DFT results

Within r2SCAN meta-GGA, an extra Be atom in amorphous Ni50Ta50 (relaxed from the largest voids, mean over sites) (remark: a learned potential made the glass) is found to have a magnetic moment on Be at the transition state for the lowest-energy-barrier hop of 0 μ_B and a shortest interatomic distance to Be at the saddle point of the minimum-barrier jump of 2.07 Å.

Within r2SCAN meta-GGA, interstitial Be in amorphous Ru₅₀Zr₅₀ (largest-void insertion with ionic relaxation, mean of the per-site values) (remark: a learned potential made the glass) is found to have a magnetic moment of Be at rest (not at a saddle point) of 0 μ_B and a separation of the beryllium atom from its closest neighbor in the relaxed state of 2.25 Å.

Within r2SCAN meta-GGA, interstitial Be in amorphous Ta₅₀C₂₅N₂₅ (largest-void insertion with ionic relaxation, mean of the per-site values) (remark: a learned potential made the glass) is found to have a magnetic moment of Be at rest (not at a saddle point) of 0 μ_B and a separation of the beryllium atom from its closest neighbor in the relaxed state of 1.69 Å.